Simulation summary

PBEsol run on K2BaCdP2 [Pmc21] (remark: with PBEsol standing in) finished: maximum span Ω of the ¹¹³Cd magnetic shielding tensor = 420 ppm